Computed values

The neutral point defect Ta_Ag in Ta2AgCu3 in P3m1, no. 156 (24-atom cell) was studied in DFT (r2SCAN), where its near-Fermi-level density of states (DOS, window half-width ≈ 0.4 eV) equals 0.635 states/eV per atom.

Within hybrid DFT (HSE06), a (010)-oriented surface of LuTaO4 in Pc, no. 7 (10.1 Å film) is found to have a calculated energy gap of 5.4 eV.

The point defect B_C in ScNbCS in R3m, no. 160 (25% B) was studied in SCAN, where its near-Fermi-level density of states (DOS, window half-width ≈ 0.4 eV) equals 0.365 states/eV per atom.

A (11-20)-oriented surface of ordered HgS0.5Te0.5 in R3m, no. 160 (8.8 Å film) was studied in DFT (PBEsol), where its mean NN distance equals 2.568 Å, its film thickness (nucleus to nucleus) equals 7.526 Å and its minimum atomic pair distance r_min equals 2.496 Å.

Within DFT (PBE), a (101)-oriented surface of beta-Cu2HgI4 in I-42m, no. 121 (16.7 Å film) is found to have a CBM depth below vacuum of 4.4 eV.

Within PBE+D3, SrFI in P4/nmm, no. 129 is found to have an electron effective mass of 0.42 mₑ.

In experiments on SiO2 (amorphous), the mean surface energy is 0.26 J/m² (296 K, total surface energy (enthalpy), heat of solution). A (010)-oriented surface of SiO2 in Cc, no. 9 (13.1 Å film) was studied in Tersoff (force field), where its surface formation energy equals 1.6 J/m2.

A (110)-oriented surface of ordered Hf0.5Zr0.5O2 in I41/a, no. 88 (3.6 Å film) was studied in DFT (PBEsol), where its mean NN distance equals 1.981 Å, its film thickness (nucleus to nucleus) equals 1.919 Å and its minimum atomic pair distance r_min equals 1.979 Å.